Simulation summary

When F7GeIn (space group P21) is calculated with DFT (r2SCAN), the shear modulus is 37 GPa and the Young's modulus E is 90 GPa.
When ZrCuSb (zirconium copper antimonide) (space group F-43m) is calculated with DFT (r2SCAN), the shear modulus is 10 GPa and the Young's modulus E is 30 GPa.
When Ta8InBi (space group I4mm) is calculated with r2SCAN+rVV10, the shear modulus is 41 GPa and the Young's modulus E is 112 GPa.
When GeS3Sc (space group R-3) is calculated with DFT (r2SCAN), the shear modulus is 18 GPa and the Young's modulus E is 43 GPa.